| crystal | symmetry | case | method | remark | result |
|---|---|---|---|---|---|
| zirconium trialuminide | I4/mmm, No. 139 | Co_Al, Al site, Wyckoff position 4d, Al3Zr-type (D0_23) | PBEsol + defect scattering theory | not checked against measurements; it's magnetic in only some functionals | residual resistivity in the dilute limit (averaged over directions) 40.3 μΩ cm per at.% |
| Al8Mo3 | C2/m, No. 12 | Mo_Al, the 4i Al site whose nearest neighbor is Al at 2.65 Å, cell with β = 101° | PBEsol + defect scattering theory | not checked against measurements; only the initial slope, as a whole at.% may add far less; may not be converged with the cell's size | residual resistivity in the dilute limit (averaged over directions) 5920 μΩ cm per at.% |
| cobalt disilicide | Fm-3m, No. 225 | off-center O_Si | r2SCAN + defect scattering theory | not checked against measurements | residual resistivity in the dilute limit 18.5 μΩ cm per at.% |
| Ni5Al3 | Cmmm, No. 65 | V_Ni, Wyckoff 4h Ni site, lattice parameter a smaller than b | LAK + defect scattering theory | not checked against measurements | residual resistivity in the dilute limit (averaged over directions) 19.8 μΩ cm per at.% |
| Ru2Al3 | I4/mmm, No. 139 | O_i | LAK + defect scattering theory | not checked against measurements | residual resistivity in the dilute limit (averaged over directions) 24.5 μΩ cm per at.% |
| RhSi | Pnma | P on Si's site | RPBE + defect scattering theory | not checked against measurements; only the initial slope, as a whole at.% may add far less; may not be converged with the cell's size | residual resistivity in the dilute limit (averaged over directions) 22.0 μΩ cm per at.% |
| pentamolybdenum trisilicide | I4/mcm, No. 140 | Si_Mo, Mo 4b site | r2SCAN + defect scattering theory | not checked against measurements | residual resistivity in the dilute limit (averaged over directions) 25.6 μΩ cm per at.%; residual resistivity in the dilute limit (along a) 22.6 μΩ cm per at.%; residual resistivity in the dilute limit (along c) 31.5 μΩ cm per at.% |
| Ni2Al3 | P-3m1, No. 164 | Ru_i | RPBE + defect scattering theory | not checked against measurements | residual resistivity in the dilute limit (averaged over directions) 13.4 μΩ cm per at.% |
| CuAl | C2/m, No. 12 | V_Al, Al 4i site having Cu as its 1NN at 2.50 Å, cell setting with β = 125° | r2SCAN + defect scattering theory | not checked against measurements | residual resistivity in the dilute limit (averaged over directions) 9.39 μΩ cm per at.%; residual resistivity in the dilute limit (along a) 10.4 μΩ cm per at.%; residual resistivity in the dilute limit (along b) 8.85 μΩ cm per at.%; residual resistivity in the dilute limit (along c) 8.30 μΩ cm per at.% |
| CuAl2 | I4/mcm | Sn on Cu's site | RPBE + defect scattering theory | not checked against measurements | residual resistivity in the dilute limit (averaged over directions) 2.00 μΩ cm per at.% |
| PtAl | P2_13, No. 198 | off-center C_Al | RPBE + defect scattering theory | not checked against measurements; only the initial slope, as a whole at.% may add far less; spin-orbit coupling would change it | residual resistivity in the dilute limit 56.6 μΩ cm per at.% |
| tungsten silicide | I4/mmm, No. 139 | Cl_i | PBEsol + defect scattering theory | not checked against measurements; only the initial slope, as a whole at.% may add far less | residual resistivity in the dilute limit (averaged over directions) 48.1 μΩ cm per at.% |